First-principles data

formula; space group; system; theory; remark; result
reaction CO* → C* + O* on Si-terminated NiSi2(111) precovered with 7.8 CO per nm²; -; lateral cell area: 1.15 nm²; harmonic transition-state theory on rev-vdW-DF2; "this method missed its lab check on clean surfaces' barriers; the surface itself rearranges; an adsorbed state may be short-lived; the layer has a lower arrangement that the search missed; the layer is metastable"; "log10 k_fwd (s⁻¹) at 200 °C -2.2; log10 k_fwd (s⁻¹) at 300 °C 0.6; log10 k_fwd (s⁻¹) at 400 °C 2.5"
antiparallel bilayer of WGe2N4 midway between AbBcBbA BaAcAaB and AbBcBbA CbBaBbC stacking; -; stacking listed bottom to top, anions in uppercase; LDA; not checked against measurements; "stacking energy relative to AbBcBbA BaAcAaB 40.00 meV per unit cell; vertical distance between the nearest atomic planes of adjacent layers 2.988 Å"
amorphous Ta2O5 with 4.7 OH per nm²; -; etch step *Ta + *OH + HCl(g) + H2O(g) → *Ta-Cl + H2O(g) + H2O(g) (HCl turning OH into H2O, with H2O as the proton's relay), at a site with one Ta that starts bonded to O at 1.90, O at 1.90, O at 1.90, O at 2.04, O at 2.09 and O at 2.10 Å, 1.27 nm² cell; HSE06-D3(BJ)//r2SCAN+rVV10; "not checked against measurements; a better way to the gas may need less; a higher saddle may lie on the way; one patch of a glass that a learned potential made; the saddle covers only a later part of the step; the surface is metastable, as it has a lower form"; overall Ea (max. rise from any state to a later one, incl. desorption) 1.86 eV
monoclinic hafnium(IV) oxide; P21/c; (C_O–Nb_Hf) defect complex, charge +2, spin 1/2, on the O site with 3 Hf at a mean 2.08 Å, about C1 symmetry, nucleus: O with 1 Nb at 2.13 Å and 3 Hf at 2.13 to 2.33 Å, 2.76 Å from the atom with the most spin; HSE06; -; "smallest-magnitude principal value of the ¹⁷O hyperfine tensor -3.09 MHz; oxygen-17 hyperfine interaction tensor eigenvalue with the middle absolute value -3.31 MHz; ¹⁷O A-tensor eigenvalue of largest magnitude -11.6 MHz; core-polarisation term of the isotropic ¹⁷O HFCC 1.89 MHz"
wurtzite gallium mononitride; P63mc; (Mn_Ga–Vac_Ga) defect complex, charge +2, spin 5/2, about Cs symmetry, nucleus: Ga with 4 N at 1.93 to 1.94 Å, 4.53 Å from the atom with the most spin, mean of 2 alike; HSE06; "a state with opposed spins is lower; the ground state is unsure; the isotropic part lacks core polarization"; "⁶⁹Ga isotropic hyperfine coupling -21.2 MHz; ⁶⁹Ga anisotropic hyperfine parameter b (A∥ = a + 2b) -0.17 MHz"
tellurium-doped 2H-WSe2 (P63/mmc) at a doping concentration of 2.0×10²¹ cm⁻³ (6.25% of Se sites); -; layered bulk crystal, periodic neutral dopants, pristine r2SCAN+rVV10 cell, no SOC; r2SCAN on r2SCAN+rVV10 geometries; not checked against measurements; "ΔEC on doping, lowest sublevel of the split edge -0.047 eV; lowest-sublevel spectral weight of the split conduction band minimum (CBM) 82 %; doping-induced shift of the second-lowest level of the split conduction band edge 0.022 eV; unfolding weight of the second CBM sublevel in order of increasing energy 10 %"
Si0.5Ge0.5(100)-(2×1), with one F on each dimer atom; -; etch step (*Ge)(*Si)(*SiF)GeF + H(g) → (*Ge)(*SiF)GeHF + *Si• (H• breaking the Ge-Si back bond, from the Ge side), at a site with one Ge that starts bonded to F at 1.75, Si at 2.40, Si at 2.47 and Ge at 2.44 Å, whose 2.40 Å bond breaks, 1.22 nm² cell; r2SCAN+rVV10; "this method missed its lab check on barriers; for an etchant aimed at that atom, though a free one may go elsewhere; no saddle was found; one random arrangement of the alloy; semilocal DFT tends to lower or remove radicals' barriers"; E_act (measured from the beginning of the reaction pathway) 0.00 eV
cubic yttrium sesquioxide; -; Ti_Y center, at the Y site with 6 O neighbors (average distance 2.28 Å), spin moment 1 μB in the +2 charge state and 0 μB in the +1 charge state, with the +1 charge state in a metastable structure; HISS; such values missed their lab check; vertical emission energy for radiative capture of an electron by the defect in charge state +2 3.98 eV
In replacing As near the interface of HfO2 on In-terminated InAs(001); -; distance into InAs from interface 1 of 8.2 Å, interface 1 being the upper (001) face of InAs with cation termination, against HfO2, neighbours 4 In; HSE06; "one site in one model; one charge is only metastable; includes a wider rearrangement of the stack; not converged with the cell's size; this method missed its lab check; includes rebonding"; "trap energy ET − Ev in InAs band-edge reference, vertical transition +3 → +2 0.25 eV; structural relaxation energy after vertical charging, q = +3 to q = +2 0.52 eV; trap energy ET − Ev in InAs band-edge reference, vertical transition +2 → +3 -0.57 eV; structural relaxation energy after vertical charging, q = +2 to q = +3 0.31 eV; configuration coordinate displacement ΔQ for the +3/+2 transition 13.4 amu^½ Å"
interstitial H in amorphous In-Ga-Mg oxide (In:Ga:Mg = 1:1:1); -; 154-atom sample no. 6, Fermi level at the conduction band minimum, against ½H2; HISS; "a learned potential made the glass; not checked against measurements"; "E_f at the most stable site (q = +1) -0.32 eV; defect formation energy at the lowest-energy site (q = -1, only the hydride counted for q = -1) -0.18 eV"
corundum (aluminum(III) oxide); -; (Cl_O–Si_Al) defect complex, global-minimum configuration found for each charge state; DD-r2SCAN; "the pair may not be bound; its two charges lie on unlike sites or axes; not checked against measurements"; "E(2+/0) - E_VBM 7.41 eV; pressure coefficient of ε(+2/0) − EV 27 meV/GPa; d[EC − ε(+2/0)]/dP 23 meV/GPa"
atomic H on mixed-terminated (Al/Rh) RhAl(110) precovered with 5.9 AlCl species per nm²; -; lateral cell area: 1.01 nm²; r2SCAN+rVV10//rev-vdW-DF2; the same calculation in rev-vdW-DF2 missed its lab check on clean surfaces; "formation energy w.r.t. H2 gas -0.13 eV; E_ads − E_ads(clean surface), positive if weaker 0.47 eV"